When Hf5Al3N in P63/mcm is calculated with r2SCAN, the Bader volume averaged over Hf sites is 16.3 Å³, the Bader volume averaged over Al sites is 21.8 Å³ and the Bader volume averaged over N sites is 11.9 Å³.

When Y6AgIn2 in P4_2/mnm is calculated with r2SCAN, the Bader volume averaged over Y sites is 22.6 Å³, the Bader volume averaged over Ag sites is 32.2 Å³ and the Bader volume averaged over In sites is 42.1 Å³.

When Ca2Pt3Si5 in Ibam is calculated with r2SCAN, the Bader volume averaged over Ca sites is 12.8 Å³, the Bader volume averaged over Pt sites is 24.8 Å³ and the Bader volume averaged over Si sites is 14.4 Å³.

When Cs3TlMn2Br8 in P-3m1 is calculated with r2SCAN+U+rVV10, the Bader volume averaged over Cs sites is 42.9 Å³, the Bader volume averaged over Tl sites is 29.7 Å³, the Bader volume averaged over Mn sites is 15.1 Å³ and the Bader volume averaged over Br sites is 44.8 Å³.

We ran r2SCAN on Ti2Ni9Ge in P4/mmm and found that its Bader volume averaged over Ti sites is 8.8 Å³, its Bader volume averaged over Ni sites is 11.7 Å³ and its Bader volume averaged over Ge sites is 12.5 Å³.

When Ba2ZnRhO6 in Fm-3m is calculated with r2SCAN, the Bader volume averaged over Ba sites is 20.9 Å³, the Bader volume averaged over Zn sites is 8.4 Å³, the Bader volume averaged over Rh sites is 9.5 Å³ and the Bader volume averaged over O sites is 12.0 Å³.

When Tl3Ca2PaS6 in C2/m is calculated with r2SCAN+rVV10, the Bader volume averaged over Tl sites is 29.8 Å³, the Bader volume averaged over Ca sites is 13.4 Å³, the Bader volume averaged over Pa sites is 18.6 Å³ and the Bader volume averaged over S sites is 30.0 Å³.

When FeNi3Rh in Cmcm is calculated with r2SCAN, the Bader volume averaged over Fe sites is 10.2 Å³, the Bader volume averaged over Ni sites is 11.1 Å³ and the Bader volume averaged over Rh sites is 14.9 Å³.

When ZrCoGe in P-62m is calculated with r2SCAN, the Bader volume averaged over Zr sites is 13.8 Å³, the Bader volume averaged over Co sites is 14.3 Å³ and the Bader volume averaged over Ge sites is 18.9 Å³.

We ran r2SCAN on PdGa5 in I4/mcm and found that its Bader volume averaged over Pd sites is 18.5 Å³ and its Bader volume averaged over Ga sites is 16.8 Å³.

When Sc4CuGa3 in Pmm2 is calculated with r2SCAN, the Bader volume averaged over Sc sites is 12.7 Å³, the Bader volume averaged over Cu sites is 23.8 Å³ and the Bader volume averaged over Ga sites is 25.8 Å³.

When Sc8AsP3Te3 in R-3m is calculated with r2SCAN, the Bader volume averaged over Sc sites is 13.5 Å³, the Bader volume averaged over As sites is 29.8 Å³, the Bader volume averaged over P sites is 30.2 Å³ and the Bader volume averaged over Te sites is 37.8 Å³.

We ran r2SCAN on PtGeAs in Pbca and found that its Bader volume averaged over Pt sites is 19.9 Å³, its Bader volume averaged over Ge sites is 15.2 Å³ and its Bader volume averaged over As sites is 18.9 Å³.

We ran r2SCAN on La2PdZn in P2_1/m and found that its Bader volume averaged over La sites is 26.0 Å³, its Bader volume averaged over Pd sites is 29.2 Å³ and its Bader volume averaged over Zn sites is 25.5 Å³.

When Nb2Ru5CuB2 in P4/mbm is calculated with r2SCAN, the Bader volume averaged over Nb sites is 12.6 Å³, the Bader volume averaged over Ru sites is 15.2 Å³, the Bader volume averaged over Cu sites is 11.1 Å³ and the Bader volume averaged over B sites is 7.1 Å³.

When K3Sc3TiS8 in R-3m is calculated with r2SCAN, the Bader volume averaged over K sites is 20.9 Å³, the Bader volume averaged over Sc sites is 10.1 Å³, the Bader volume averaged over Ti sites is 9.1 Å³ and the Bader volume averaged over S sites is 30.6 Å³.

When Ca2CuGeSi2 in Fmmm is calculated with r2SCAN, the Bader volume averaged over Ca sites is 14.2 Å³, the Bader volume averaged over Cu sites is 19.8 Å³, the Bader volume averaged over Ge sites is 27.2 Å³ and the Bader volume averaged over Si sites is 24.1 Å³.

When Sc3Ni2Ga7 in Cmmm is calculated with r2SCAN, the Bader volume averaged over Sc sites is 11.9 Å³, the Bader volume averaged over Ni sites is 16.4 Å³ and the Bader volume averaged over Ga sites is 18.6 Å³.

We ran r2SCAN on Ni2B in P-1 and found that its Bader volume averaged over Ni sites is 10.5 Å³ and its Bader volume averaged over B sites is 6.9 Å³.

We ran r2SCAN on SrRhCuSb2 in P4/nmm and found that its Bader volume averaged over Sr sites is 19.1 Å³, its Bader volume averaged over Rh sites is 22.4 Å³, its Bader volume averaged over Cu sites is 17.0 Å³ and its Bader volume averaged over Sb sites is 26.6 Å³.

When Sr2Pd4Ga3Si in P-4m2 is calculated with r2SCAN, the Bader volume averaged over Sr sites is 18.1 Å³, the Bader volume averaged over Pd sites is 22.8 Å³, the Bader volume averaged over Ga sites is 16.8 Å³ and the Bader volume averaged over Si sites is 18.1 Å³.

We ran r2SCAN on A15 Nb3Ge and found that its Bader volume averaged over Nb sites is 16.3 Å³ and its Bader volume averaged over Ge sites is 19.1 Å³.

We ran r2SCAN on Ba3Te4O11 in P-1 and found that its Bader volume averaged over Ba sites is 24.4 Å³, its Bader volume averaged over Te sites is 20.9 Å³ and its Bader volume averaged over O sites is 16.3 Å³.

We ran r2SCAN+rVV10 on C15H16O3S in Pc and found that its Bader volume averaged over C sites is 10.2 Å³, its Bader volume averaged over H sites is 6.2 Å³, its Bader volume averaged over O sites is 15.0 Å³ and its Bader volume averaged over S sites is 16.5 Å³.

When La6RuRh2Pd in R3 is calculated with r2SCAN, the Bader volume averaged over La sites is 28.6 Å³, the Bader volume averaged over Ru sites is 31.2 Å³, the Bader volume averaged over Rh sites is 31.5 Å³ and the Bader volume averaged over Pd sites is 31.9 Å³.

When Na2TiCl6 in R-3 is calculated with r2SCAN+rVV10, the Bader volume averaged over Na sites is 9.3 Å³, the Bader volume averaged over Ti sites is 8.2 Å³ and the Bader volume averaged over Cl sites is 31.1 Å³.

When Nb4NiInC2 in P-6m2 is calculated with r2SCAN, the Bader volume averaged over Nb sites is 13.7 Å³, the Bader volume averaged over Ni sites is 16.8 Å³, the Bader volume averaged over In sites is 22.4 Å³ and the Bader volume averaged over C sites is 11.2 Å³.

We ran r2SCAN on BaRh4P2 in P4_2/mnm and found that its Bader volume averaged over Ba sites is 20.8 Å³, its Bader volume averaged over Rh sites is 15.9 Å³ and its Bader volume averaged over P sites is 14.9 Å³.

When CaLa3Au2 in Pmc2_1 is calculated with r2SCAN, the Bader volume averaged over Ca sites is 16.7 Å³, the Bader volume averaged over La sites is 27.4 Å³ and the Bader volume averaged over Au sites is 41.5 Å³.

When Ti3Rh2Pd3 in P-62m is calculated with r2SCAN, the Bader volume averaged over Ti sites is 9.6 Å³, the Bader volume averaged over Rh sites is 18.5 Å³ and the Bader volume averaged over Pd sites is 18.6 Å³.

We ran r2SCAN on Fe6Sn23 in Fm-3m and found that its Bader volume averaged over Fe sites is 14.6 Å³ and its Bader volume averaged over Sn sites is 25.2 Å³.

We ran r2SCAN+rVV10 on Rb2Si2S5 in C2/c and found that its Bader volume averaged over Rb sites is 28.2 Å³, its Bader volume averaged over Si sites is 5.7 Å³ and its Bader volume averaged over S sites is 35.6 Å³.